Simulation summary

[r²SCAN+rVV10 with HSE06 band edges] TaNi₃ (100)/GeSe (100) interface (remark: this method failed a lab check: a barrier's change between two metals on one substrate): electron barrier = 0.441 eV, hole barrier = 0.891 eV
[r²SCAN+rVV10] LaOCl (001) on top of In₄Se₃ (010): work of separation = 0.280 J/m², shortest distance across = 3.27 Å, interface dipole = 0.296 eV
[r2SCAN] Ti₂Be intermetallic (I4/mcm, no. 140), partner: MgO(001): work of adhesion to MgO(001) by r2SCAN = 1.38 J/m², wetting ratio with MgO(001) by r2SCAN = 0.29, energy of the interface with MgO(001) by r2SCAN = 2.13 J/m²
[r2SCAN] zirconium oxide Zr₁₂O₁₃ (Amm2, no. 38): density = 6.88 g/cm³, energy above competing phases = 30 meV/atom, cohesive energy = 7.18 eV/atom
[r²SCAN+rVV10 with HSE06 band edges] monoclinic BiVO₄ (010)/GeAsSe (001) heterointerface: valence offset (film less substrate) = -1.45 eV, conduction offset (film less substrate) = -0.586 eV
[r²SCAN+rVV10 with HSE06 band edges] Ca-terminated CaZrO₃ (010) (orthorhombic perovskite type)/V (110) interface: electron barrier = 0.768 eV
[r²SCAN+rVV10] tetragonal ZrO₂ (101) on top of Bi₂Se₃ (0001): work of separation = 0.302 J/m², shortest distance across = 3.10 Å, interface dipole = 0.143 eV
[r²SCAN with HSE06 band edges] Ir on amorphous HfSiO4 (remark: a learned potential made the glass; doubtful): hole barrier = 3.61 eV
[r2SCAN] W₄Cr intermetallic (I4/mmm, no. 139): density = 17.36 g/cm³, energy above competing phases = 99 meV/atom, cohesive energy = 6.97 eV/atom, states at Fermi level = 0.45 per eV per atom
[r²SCAN+rVV10 with HSE06 band edges] ScPtSb (100)/AgLaOS (001) heterointerface: valence offset (film less substrate) = 1.68 eV, conduction offset (film less substrate) = 0.0597 eV
[r²SCAN+rVV10 with HSE06 band edges] TaSb₂ (001)/AlN (10-10) interface, coincidence cell 2 (remark: this method failed a lab check: a barrier's change between two metals on one substrate): electron barrier = 2.15 eV, hole barrier = 3.49 eV
[r²SCAN with HSE06 band edges] AlGaAs₂ (001) with a Sn overlayer (remark: this method failed a lab check: a barrier's change between two contacts on one III–V crystal; this method failed a lab check: a barrier's change between two nitrides or other such compounds on Si or Ge): electron barrier = 0.831 eV, hole barrier = 0.908 eV